Calculated properties

amorphous InGaZnO4 of low density (4.75 g/cm³), O atom (bonded to 1 In, 1 Ga and 1 Zn at 1.88 to 2.30 Å), defect-free, quenched sample 8 by DFT-r2SCAN (remark: such values missed their lab check; a learned potential made the glass) => quadrupole coupling C_Q of ¹⁷O 5.09 MHz, field-gradient asymmetry η 0.09